First-principles data

With LAK on r²SCAN geometries, we obtain for an O atom (bonded to 2 In and 2 Zn at 1.92 to 2.26 Å) in amorphous indium-zinc oxide (1:2 In:Zn) (defect-free, melt-quenched sample 6) (remark: such values missed their lab check; a learned potential made the glass) a ¹⁷O quadrupolar coupling constant C_Q of 2.19 MHz.
With HSE06 on r²SCAN geometries, we obtain for an O atom (bonded to 1 Ga and 2 Zn; to 1 Ga and 3 Zn without the defect; 3.12 Å from the defect) at an O vacancy with one H 3.6 Å away (charge -1; as H on metal; the missing O was bonded to 2 In and 1 Ga; the metals nearest to the vacant site are Zn at 1.5 Å, In at 1.9 Å, Zn at 2.1 Å, Zn at 2.6 Å and Ga at 3.0 Å) in amorphous InGaZnO4 quenched at 270 K/ps (remark: such values missed their lab check; a learned potential made the glass; metals trap two of the electrons, and in HSE06 such forms are almost never as stable as charge +1; includes a lasting rearrangement of the glass; the sign means little, as η is near 1) a ¹⁷O quadrupolar coupling constant C_Q of 3.83 MHz.
With r2SCAN meta-GGA, we obtain for an O atom (bonded to 3 Ga; 2.75 Å from the defect) at an O vacancy (charge +2; the missing O was bonded to 3 Ga; nearest metals Ga at 1.6 Å, Ga at 2.2 Å, Ga at 2.6 Å, Ga at 3.3 Å and Ga at 3.4 Å) in amorphous gallium-zinc oxide (5:1 Ga:Zn) (remark: such values missed their lab check; a learned potential made the glass; includes a lasting rearrangement of the glass) a ¹⁷O quadrupolar coupling constant C_Q of 4.58 MHz and an EFG asymmetry parameter η of 0.38.
With HSE06 on r²SCAN geometries, we obtain for an O atom (bonded to 1 In and 3 Zn; 2.93 Å from the defect) at an O vacancy holding one H (charge +1; as H on metal; the missing O was bonded to 1 In and 2 Zn; nearest metals Zn at 1.8 Å, Zn at 1.9 Å, In at 2.4 Å, In at 3.4 Å and Zn at 3.5 Å) in amorphous indium-zinc oxide (1:1 In:Zn) (remark: such values missed their lab check; a learned potential made the glass) a ¹⁷O quadrupolar coupling constant C_Q of -1.93 MHz.
Calculations on an O atom (bonded to 1 In and 2 Ga; 3.87 Å from the defect) at an O vacancy with two H 4.0 and 5.8 Å away (charge +2; as one H on metal and a hydroxyl; the missing O was bonded to 3 Ga; the metals nearest to the vacant site are Ga at 2.1 Å, Ga at 2.2 Å, Ga at 2.6 Å, Ga at 2.8 Å and Ga at 3.0 Å) in amorphous In-Ga oxide (In:Ga = 1:5) with r2SCAN meta-GGA (remark: such values missed their lab check; a learned potential made the glass; includes a lasting rearrangement of the glass) yield a ¹⁷O quadrupolar coupling constant C_Q of 5.83 MHz and an EFG asymmetry parameter η of 0.47.
With HSE06 on r²SCAN geometries, we obtain for an O atom (bonded to 4 In; 3.37 Å from the defect) at an O vacancy with one H 3.2 Å away (charge -1; as H on metal; the missing O was bonded to 1 In, 1 Ga and 1 Zn; the metals nearest to the vacant site are In at 1.7 Å, In at 2.0 Å, In at 2.3 Å, Zn at 2.3 Å and Zn at 3.7 Å) in a-In–Ga–Zn–O with cation ratio In:Ga:Zn = 5:1:6 (remark: such values missed their lab check; a learned potential made the glass; the structure isn't a minimum in HSE06; metals trap two of the electrons, and in HSE06 such forms are almost never as stable as charge +1) a ¹⁷O quadrupolar coupling constant C_Q of 2.21 MHz.
With HSE06 on r²SCAN geometries, we obtain for an O atom (bonded to 1 Ga and 3 Zn; 2.44 Å from the defect) at an O vacancy (charge +2; the missing O was bonded to 5 Zn; nearest metals Zn at 2.3 Å, Zn at 2.3 Å, Zn at 2.4 Å, Zn at 2.6 Å and Zn at 2.7 Å) in amorphous Ga-Zn oxide (Ga:Zn = 1:5) (remark: such values missed their lab check; a learned potential made the glass; includes a lasting rearrangement of the glass) a ¹⁷O quadrupolar coupling constant C_Q of -3.63 MHz.
With LAK on r²SCAN geometries, we obtain for an O atom (bonded to 3 In and 1 Zn; 3.13 Å from the defect) at interstitial H (charge -1; as a hydroxyl; nearest metals In at 2.5 Å, In at 2.5 Å, Zn at 2.5 Å, In at 2.6 Å and In at 2.7 Å) in amorphous In-Ga-Zn oxide (In:Ga:Zn = 5:1:3) (remark: such values missed their lab check; a learned potential made the glass; it may ionize in a larger cell; metals trap two of the electrons, and in HSE06 such forms are almost never as stable as charge +1; includes a lasting rearrangement of the glass) a ¹⁷O quadrupolar coupling constant C_Q of 1.84 MHz.
Calculations on an O atom (bonded to 1 Ga and 3 Zn at 1.89 to 2.09 Å) (the highest in coupling of 3 such) in amorphous gallium-zinc oxide (1:2 Ga:Zn) (defect-free, melt-quenched sample 5) with r²SCAN with semicore states (remark: such values missed their lab check; a learned potential made the glass) yield a ¹⁷O quadrupolar coupling constant C_Q of 3.15 MHz.
With LAK on r²SCAN geometries, we obtain for an O atom (neighbours Ga at 1.85 Å (which has 4 O), Ga at 1.94 Å (5 O), Ga at 2.05 Å (5 O); 2.5 Å from the defect) at an O vacancy (charge +2; the missing O was bonded to 3 Ga; nearest metals Ga at 2.2 Å, Ga at 2.5 Å, Ga at 2.5 Å, Ga at 3.0 Å and Ga at 3.6 Å) in amorphous Ga2O3 (remark: such values missed their lab check; a learned potential made the glass) a ¹⁷O quadrupolar coupling constant C_Q of -5.20 MHz and an EFG asymmetry parameter η of 0.87.
With LAK on r²SCAN geometries, we obtain for an O atom (bonded to 2 In and 2 Ga at 1.94 to 2.38 Å) in amorphous In-Ga oxide (In:Ga = 2:1) (defect-free, quenched sample 6) (remark: such values missed their lab check; a learned potential made the glass) a ¹⁷O quadrupolar coupling constant C_Q of 3.32 MHz.
With r2SCAN meta-GGA, we obtain for an O atom (bonded to 3 In; 3.28 Å from the defect) at an O vacancy (charge +2; the missing O was bonded to 3 In; nearest metals In at 2.1 Å, In at 2.1 Å, In at 2.7 Å, Zn at 3.0 Å and In at 3.8 Å) in amorphous indium-zinc oxide (5:1 In:Zn) (remark: such values missed their lab check; a learned potential made the glass) a ¹⁷O quadrupolar coupling constant C_Q of -4.07 MHz and an EFG asymmetry parameter η of 0.74.
With LAK on r²SCAN geometries, we obtain for an O atom (bonded to 2 Ga and 1 Zn at 1.82 to 2.01 Å) in a-In–Ga–Zn–O with cation ratio In:Ga:Zn = 2:1:2 (defect-free, melt-quenched sample 5) (remark: such values missed their lab check; a learned potential made the glass) a ¹⁷O quadrupolar coupling constant C_Q of 5.25 MHz.
With r²SCAN with semicore states, we obtain for an O atom (bonded to 4 In at 2.10 to 2.61 Å) in amorphous indium-zinc oxide (2:1 In:Zn) (defect-free, melt-quenched sample 8) (remark: such values missed their lab check; a learned potential made the glass) a ¹⁷O quadrupolar coupling constant C_Q of -1.84 MHz.
Calculations on an O atom (bonded to 1 In and 2 Ga at 1.85 to 2.08 Å) in amorphous indium-gallium oxide (1:1 In:Ga) (defect-free, melt-quenched sample 5) with r²SCAN with semicore states (remark: such values missed their lab check; a learned potential made the glass) yield a ¹⁷O quadrupolar coupling constant C_Q of 3.98 MHz.
Calculations on an O atom (bonded to 2 In, 1 Ga and 1 Zn at 1.87 to 2.25 Å) in a-In–Ga–Zn–O with cation ratio In:Ga:Zn = 2:1:3 (defect-free, melt-quenched sample 5) with r²SCAN with semicore states (remark: such values missed their lab check; a learned potential made the glass) yield a ¹⁷O quadrupolar coupling constant C_Q of 3.15 MHz.